Calculated properties

Formula & Symmetry & Case & Functional & Remark & Result \\
\hline
non-crystalline Al3O3N & - & reaction Al-N + H2 → Al-H + H-N of one molecule with one Al-N bond, reaction at Al having 2 Al–O and 2 Al–N bonds, cleaving a representative 1.85 Å bond to N that is 4-fold coordinated by Al at 85°, 107° and 125° to the cleaved bond & r2SCAN+rVV10 & this method missed its lab check on reaction energies; a learned potential made the glass; other bonds change too; the search is unsure in glasses with a metal; the attacked bond doesn't fully break & reaction Gibbs energy at 25 °C and 1 bar partial pressure of each gas 2.55 eV; reaction Gibbs energy at 400 °C and 1 bar partial pressure of each gas 3.05 eV; reaction Gibbs energy at 900 °C and 1 bar partial pressure of each gas 3.73 eV \\
polar o-phase of Hf0.5Zr0.5O2 (Pca2₁) & - & (011) film with ε_xx = ε_yy = -2% in the film plane, one Hf16Zr16O64 SQS supercell, homogeneous reversal, former spacer layers carrying the polarization afterwards and former polar layers acting as spacers & r2SCAN & the same calculation in r2SCAN+rVV10 missed its lab check; real films switch at far lower fields & forward intrinsic coercive field (maximum-slope estimate from the switching path) 12.7 MV/cm; E_c,int from the path's maximum slope, backward direction 12.8 MV/cm \\
the reaction CCF3* → CCF2* + F* on Rh(100) & - & - & rev-vdW-DF2 & not checked against measurements & energy change of the surface reaction, each species adsorbed on its own 0.08 eV \\
H:Si0.5Ge0.5(100)-2×1 with both atoms of every dimer singly H-terminated & - & band of the umbrella of CH3 bonded to C (3 modes per cell) at the reacting site after the step Si-H* + Hf(NEtMe)4 → Si-Hf(NEtMe)3* + HNEtMe, computational cell 1.2 nm² in area & PBEsol & one random arrangement of the alloy; the product may have lower forms & intensity-weighted ⟨ν̃_harm⟩ 1325 cm⁻¹ \\
the Σ11 (113)[1-10] symmetric tilt grain boundary in fluorite NiSi2 & - & pulled along its normal at 0 K with the lateral lattice held, 42-site bicrystal 3.8 Å across at its narrowest with boundaries 12 Å apart, 450 eV cutoff, strain counted from the clean bicrystal's length, tension positive & PBEsol & a rearranged structure's, as it has already given way in part & normal traction at 13.5% strain 19.6 GPa; normal traction at 14.25% strain 20.2 GPa \\
reaction MoHCp2Cl* → MoCp2Cl* + H* on Mo(110) & - & - & r2SCAN+rVV10//rev-vdW-DF2 & the same calculation in rev-vdW-DF2 missed its lab check; an adsorbate's ring lies on the surface, and has nearly left its metal & energy barrier for the surface reaction from the adsorbed initial state 0.24 eV \\
AlN (aluminum nitride) & - & gold atom occupying an aluminum lattice site, N↑ − N↓ equivalent to 3 μB at q = +1 and 2 μB at q = 0 & HISS & - & configuration coordinate displacement ΔQ for the +1/0 transition 2.22 amu^½ Å; ΔR_max between charge states +1 and 0 0.14 Å \\
GaP (gallium(III) phosphide) & - & palladium atom occupying a gallium lattice site, charge 0, spin 3/2, about Td symmetry, nucleus: P with 1 Pd at 2.36 Å and 3 Ga at 2.36 Å, 2.36 Å from the atom with the most spin, mean of 4 alike & PBEsol on HSE06 geometries & the ground state is unsure; the isotropic part lacks core polarization; in a test radical the isotropic part was over 25% off the all-electron value & isotropic ³¹P hyperfine coupling constant 69.8 MHz; b(³¹P) (A∥ = a + 2b) 24.7 MHz \\
Ni interstitial in a-Hf2Si2O5N2 & - & charge: +1, configurational average over supercells & r2SCAN & a learned potential made the glass & q_Bader(Ni) at the starting point of migration 0.72 e; net spin moment at the start of migration 1 μ_B; nearest-neighbor distance of Ni in the initial state of migration 2.00 Å; host strain energy at the start of the migration path 0.70 eV \\
one F atom on free-standing graphene with a divacancy whose 4 rim atoms each carry one H & - & at the TS for diffusion through the layer & RPBE-D3(0) on r2SCAN+rVV10 geometries & the highest hop lies on one face, not in the crossing & net spin moment 0.96 μ_B \\
reaction Cu(cyclo[CH2CH2CHCHCH2CHCHCH])* → Cu* + cyclo[CH2CH2CHCHCH2CHCHCH]* on Al/Cu-terminated θ-CuAl2(101) & - & - & harmonic transition-state theory on rev-vdW-DF2 & this method missed its lab check on barriers; the saddle has no imaginary mode on a rigid slab; the surface itself rearranges & log₁₀ of the forward rate constant k_f (s⁻¹) at 200 °C 6.5; log₁₀ of the forward rate constant k_f (s⁻¹) at 300 °C 7.4; log₁₀ of the forward rate constant k_f (s⁻¹) at 400 °C 8.1; log10 k_b (s⁻¹ per site, unit coverages) at 300 °C 7.7 \\
all-amorphous Al2O3-on-InGaZn4O7 stack & - & Zn atom (bonded to 3 O at 1.86 to 1.93 Å; 2.6 Å from the defect's centre; 1.1 Å into the amorphous InGaZn4O7 from the interface) at an O vacancy (charge +2; 2.2 Å into the amorphous InGaZn4O7 from the interface) in a stack & r2SCAN ΔSCF on HSE06 geometries & atoms' shifts narrowly missed their lab check; one small model of the interface & ΔBE(Zn 2p) vs. the interior mean of defect-free amorphous InGaZn4O7 1.56 eV \\
cubic ScAl & Pm-3m, cubic & vacancy-assisted ruthenium migration, Ru_Sc + V_Sc start, lowest-energy pair with Ru on the Al site, rich limits from the elemental phases or spontaneous vacancy formation, competing phases ignored & optB86b-vdW on r2SCAN geometries & the same calculation in r2SCAN missed its lab check; the whole cell distorts, so it may depend on the cell's size; may not be converged with the cell's size; an upper bound; diffusion in real samples may be far faster & E_a for diffusion, equilibrium c_v, Sc-rich 2.37 eV; E_a for diffusion, equilibrium c_v, Al-rich 1.41 eV \\
AlAs & F-43m & recoiling Al atom, bonded to 4 As, 144-atom cell at 0 K, kicked about 3° off [111], 3° from pointing at a bonded neighbour, on a line that passes 0.1 Å from the As atom 2.5 Å ahead, one trajectory after a recoil of 24.8 eV & r2SCAN molecular dynamics & - & PKA displacement at t = 3.4 fs 0.45 Å; PKA displacement at t = 5.17 fs 0.67 Å; PKA displacement at t = 7.12 fs 0.89 Å; PKA displacement at t = 11.09 fs 1.14 Å; PKA displacement at t = 15.98 fs 1.01 Å; PKA displacement at t = 24.24 fs 0.52 Å \\
bare Ru(0001) & - & C atom (bonded to H, 2 C and Ru; one of 5 alike) of intact adsorbed RuCp2, coverage 0.99 per nm² & PBEsol ΔSCF on r2SCAN+rVV10 geometries & not checked against measurements; partly dissociated, with a bond stretched by over 18%; a charge-transfer final state, so the main line may lie higher & E_B(C 1s) + Φ(adsorbate-free surface) − E_B(C 1s, C bonded to H, 2 C and Ru in RuCp2 gas) -0.18 eV \\
dissociative ionization of gaseous TaCl5(OH2) into TaCl4(OH2) + Cl⁺ + 2 e⁻ by electron impact & - & - & CCSD(T)//ωB97X-D3(BJ) & not checked against measurements & 0 K thermochemical threshold energy 16.57 eV \\
amorphous indium gallium oxide with an atomic In:Ga ratio of 3:1 & - & O atom (bonded to 4 In at 2.14 to 2.15 Å), quenched sample no. 6, free of defects & LAK on r2SCAN geometries & such values missed their lab check; a learned potential made the glass & NQCC C_Q for ¹⁷O -1.91 MHz \\
alpha-quartz silicon dioxide & - & zirconium atom occupying a silicon lattice site adjacent to a zirconium atom occupying a silicon lattice site, spin-polarized, total moment 0 μB at charge state 0 and 1 μB at charge state -1, not the lowest-energy structure but a metastable one at charge state -1 & HSE06 & the same atoms are lower as another defect; the pair isn't bound at some charges; such values missed their lab check & lattice relaxation energy in charge state 0, starting from the relaxed structure of charge state -1 1.40 eV \\
tetragonal STO & I4/mcm, tetragonal & technetium atom occupying a titanium lattice site, N↑ − N↓ equivalent to 0 μB at q = +3 and 1 μB at q = +2 & HISS & depends on the cell's size; may include a distortion of the host itself; such values missed their lab check & lattice relaxation energy in charge state +3, starting from the relaxed structure of charge state +2 0.99 eV; Huang–Rhys factor in charge state +3, starting from the geometry of charge state +2 20; ħω_eff, charge state q = +3, along the +3/+2 configuration coordinate 40 meV; lattice relaxation energy in charge state +2, starting from the relaxed structure of charge state +3 1.00 eV; Huang–Rhys factor in charge state +2, starting from the geometry of charge state +3 21; ħω_eff, charge state q = +2, along the +3/+2 configuration coordinate 40 meV \\
the reaction Ir(MeCp)(cod)* → Ir(cod)* + (MeCp)* on Ir(111) precovered with 5.0 O per nm² & - & 1.61 nm² cell, cod: 1,5-cyclooctadiene & RPBE//rev-vdW-DF2 & the barrier may be too high, as the path starts above the reactants' lowest state; any barrier to entering the layer is left out; the saddle is mainly another motion than the bond's breaking & transition-state energy relative to the gas-phase reactant 2.13 eV \\
perovskite PbTiO3 with 2 Ti replaced by Zr in a supercell of 8 formula units & - & one SQS supercell relaxed to zero stress, P4mm symmetry, a_pc ≤ b_pc ≤ c_pc, monodomain, fixed-strain response at T = 0 K & LDA & the same calculation in r2SCAN+rVV10 missed its lab check; functionals give different forms of the perovskite cell; the cell is polar, so this may be a frozen ferroelectric's response & average static dielectric constant 115; static relative permittivity along the a axis 160; zero-frequency dielectric constant for E ∥ b 160; total (ionic + electronic) dielectric constant in the c direction 24.4 \\
unmodified HfO2(-111) in the monoclinic phase & - & ordered monolayer of the phosphonic acid C6H2F5O3P (R-PO(OH)2 → RPO3H* + H*, R = pentafluorophenyl, H* on a surface anion), surface density 2.29 molecules per nm², 1 in each cell & rev-vdW-DF2 & not checked against measurements; protons moved, so the layer isn't quite the equation's product & reaction energy per molecule relative to the uncoated surface and gas-phase molecules (negative = favorable) -3.93 eV; ΔE_rxn per unit area (vs uncoated surface + gas, negative if exothermic) -9.0 eV/nm² \\
bare hexagonal La2O3(0001) surface & - & Si atom (in SiH3; bonded to 3 H, and to 2 La of the surface) of reacted Si2H6 (split into SiH3 (on O) and SiH3 (on La)), at a coverage of 0.83/nm² & r2SCAN on r2SCAN+rVV10 geometries & other products may be lower; a little less sure, as it converged slowly & Bader atomic charge q(Si) in the core-hole final state, hole charge counted 0.87 e; number of electrons gained by the adsorbate on core-hole formation from Bader analysis, which overestimates the charge transfer 0.25 \\
amorphous Ti30Al45C25 & - & melt-quenched & PBEsol & some light atoms bonded to each other; a learned potential made the glass & typical C–C nearest-neighbor distance 2.87 Å; typical nearest-neighbor distance d_NN from C sites to Ti atoms 2.07 Å; typical nearest-neighbor distance d_NN from C sites to Al atoms 2.03 Å; typical Ti–Ti nearest-neighbor distance 2.88 Å; typical nearest-neighbor distance d_NN from Ti sites to Al atoms 2.68 Å; typical Al–Al nearest-neighbor distance 2.63 Å \\